Crystal	Symmetry	Case	Functional	Remark	Result
V2Pd9Al	P4/mmm	W substituting for V, 1 in 8	r2SCAN	-	lattice parameter along the a axis 3.863 Å; c lattice constant 11.71 Å; average bond length at the dopant site (12 nearest neighbors) 2.721 Å; ΔV_atom/V_atom 0.383 %
ordered In0.6Al0.4As0.4Sb0.6	R3m	Sn_Sb (site 1 of 3), 16.7% Sn doping	r2SCAN	-	lattice parameter along the a axis 4.356 Å; c lattice constant 54.70 Å; average bond length at the dopant site (4 nearest neighbors) 2.817 Å; ΔV_atom/V_atom -0.389 %
Ba2 Ge1 P2	P2_1/c	Al_Ge, sublattice concentration 1/8	HSE06	-	lattice parameter along the a axis 8.629 Å; unit-cell edge length b 9.565 Å; c lattice constant 7.531 Å; average bond length at the dopant site (3 nearest neighbors) 2.341 Å; ΔV_atom/V_atom 0.330 %
In4 Sc4 Y5	I4/m	-	r2SCAN	-	lattice parameter along the a axis 12.25 Å; c lattice constant 4.754 Å; crystal density 5.044 g/cm3; ⟨d_NN⟩ 3.092 Å; smallest interatomic separation 3.017 Å
Al2 Ru3 Ta1	P4/mmm	Zr_Ta, sublattice concentration 1/4	r2SCAN	-	lattice parameter along the a axis 3.081 Å; c lattice constant 9.035 Å; average bond length at the dopant site (8 nearest neighbors) 2.702 Å; ΔV_atom/V_atom 0.820 %
Ru2O5	C2/c	-	r2SCAN	-	lattice parameter along the a axis 12.19 Å; unit-cell edge length b 4.675 Å; c lattice constant 5.261 Å
In3 S4	I4_1/amd	Ge_In (6-fold site), sublattice concentration 1/12	r2SCAN	-	lattice parameter along the a axis 7.809 Å; c lattice constant 10.99 Å; average bond length at the dopant site (6 nearest neighbors) 2.714 Å; ΔV_atom/V_atom -0.631 %
B1 C7 K8	P2	far configuration	HSE06	-	lattice parameter along the a axis 9.147 Å; unit-cell edge length b 10.83 Å; c lattice constant 9.144 Å; d_min(B–B) 5.353 Å
Ni1 Pt1 Rh2	P4/mmm	-	r2SCAN	-	lattice parameter along the a axis 3.766 Å; c lattice constant 3.808 Å
ordered Hf0.5Ti0.5WSi2	Pm	Mo_Ti, sublattice concentration 1/4	r2SCAN	-	lattice parameter along the a axis 4.870 Å; unit-cell edge length b 4.026 Å; c lattice constant 6.099 Å; average bond length at the dopant site (7 nearest neighbors) 2.668 Å; ΔV_atom/V_atom -0.457 %
In6 La1	P4/nbm	-	r2SCAN	-	lattice parameter along the a axis 6.681 Å; c lattice constant 8.582 Å; crystal density 7.177 g/cm3; ⟨d_NN⟩ 2.944 Å; smallest interatomic separation 2.764 Å
InGaAl3N5	Cm	C substituting for N (next to 2 Al, 1 Ga and 1 In), 1 in 15	r2SCAN	-	lattice parameter along the a axis 10.55 Å; unit-cell edge length b 3.209 Å; c lattice constant 7.862 Å; average bond length at the dopant site (4 nearest neighbors) 2.042 Å; ΔV_atom/V_atom 1.034 %
ordered Cd0.5Hg0.5Se	Cm	-	PBEsol	-	lattice parameter along the a axis 14.35 Å; unit-cell edge length b 4.332 Å; c lattice constant 7.483 Å; crystal density 6.829 g/cm3; ⟨d_NN⟩ 2.644 Å; conventional-cell β 100.1 deg
stannite Cu2HgSnTe4	-	W_Sn, sublattice concentration 1/4	r2SCAN	-	lattice parameter along the a axis 6.245 Å; average bond length at the dopant site (4 nearest neighbors) 2.628 Å; ΔV_atom/V_atom -1.321 %
Ca2SnO4	Imma	-	HSE06	-	lattice parameter along the a axis 6.470 Å; unit-cell edge length b 6.645 Å; c lattice constant 9.509 Å
D022 vanadium trialuminide	-	Au_V, 20% Au doping	r2SCAN	-	lattice parameter along the a axis 3.827 Å; c lattice constant 8.082 Å; average bond length at the dopant site (12 nearest neighbors) 2.797 Å; ΔV_atom/V_atom 2.431 %
n = 2 Ruddlesden–Popper Sr3Ti2O7	-	Bi_Sr (12-fold site), sublattice concentration 1/6	r2SCAN	-	lattice parameter along the a axis 3.935 Å; c lattice constant 20.44 Å; average bond length at the dopant site (12 nearest neighbors) 2.793 Å; ΔV_atom/V_atom 1.648 %
Cd1 Cu2 S3 Se1 Sn1	Cm	Sb_Sn, sublattice concentration 1/4	r2SCAN	-	lattice parameter along the a axis 7.980 Å; unit-cell edge length b 8.012 Å; c lattice constant 6.837 Å; average bond length at the dopant site (4 nearest neighbors) 2.582 Å; ΔV_atom/V_atom 0.838 %
Bi6 I1 S11	Cm	far configuration	r²SCAN+D3(BJ)	-	lattice parameter along the a axis 16.08 Å; unit-cell edge length b 12.15 Å; c lattice constant 11.69 Å; d_min(I–I) 4.306 Å
MgCdZn4S6	R3	-	r2SCAN	-	lattice parameter along the a axis 6.747 Å; c lattice constant 19.16 Å
A15 Mo3Ge	Pm-3n	Co substituting for Ge, 12.5% Co	PBEsol	-	lattice parameter along the a axis 4.898 Å; average bond length at the dopant site (12 nearest neighbors) 2.706 Å; ΔV_atom/V_atom -0.611 %
Al2 As3 In4 P3	Pmm2	S_P (site 2 of 3), sublattice concentration 1/6	r2SCAN	-	lattice parameter along the a axis 4.169 Å; unit-cell edge length b 4.153 Å; c lattice constant 17.57 Å; average bond length at the dopant site (4 nearest neighbors) 2.553 Å; ΔV_atom/V_atom 0.897 %
α-LiBi	-	Ge_Bi, sublattice concentration 1/16	r2SCAN	doubtful: the k-mesh, or the interpolation on it, may be too coarse	lattice parameter along the a axis 3.320 Å; c lattice constant 4.211 Å
O6 Sn1 Ti2	P-31m	Zr_Ti, sublattice concentration 1/6	r2SCAN	-	lattice parameter along the a axis 5.073 Å; c lattice constant 4.450 Å; average bond length at the dopant site (6 nearest neighbors) 2.065 Å; ΔV_atom/V_atom 2.464 %
ordered Cd0.2Hg0.6Zn0.2S	Cm	-	r2SCAN	-	lattice parameter along the a axis 7.090 Å; unit-cell edge length b 4.094 Å; c lattice constant 17.09 Å
Mn2 Ni9 Pd1	P4/mmm	Fe_Mn, 12.5% Fe doping	PBEsol	-	lattice parameter along the a axis 3.534 Å; c lattice constant 10.59 Å; average bond length at the dopant site (12 nearest neighbors) 2.468 Å; ΔV_atom/V_atom -0.203 %
Be2SbN3	Cmc21	-	r2SCAN	-	lattice parameter along the a axis 9.116 Å; unit-cell edge length b 5.200 Å; c lattice constant 4.916 Å; crystal density 5.182 g/cm3; ⟨d_NN⟩ 1.799 Å; mean bond length at the Sb site for 4-fold coordination 2.001 Å
Pd2 Se3 Tl1	P-3m1	Ir_Pd (6-fold site), sublattice concentration 1/12	r2SCAN	doubtful: two programs disagree under PBEsol	lattice parameter along the a axis 7.447 Å; c lattice constant 5.787 Å; ΔV_atom/V_atom -2.267 %
C1 Hf2 N2 Nb2	C2	-	r2SCAN	-	lattice parameter along the a axis 6.341 Å; unit-cell edge length b 8.952 Å; c lattice constant 4.444 Å
As2 Ga7 P3 Sb2	Cm	-	r2SCAN	-	lattice parameter along the a axis 6.996 Å; unit-cell edge length b 4.034 Å; c lattice constant 23.25 Å
C3 Si1 V6	P2_1/m	-	r2SCAN	-	lattice parameter along the a axis 8.694 Å; unit-cell edge length b 2.985 Å; c lattice constant 8.791 Å
Au3 Na1 Te4 Ti1	P-43m	-	HSE06	-	lattice parameter along the a axis 6.500 Å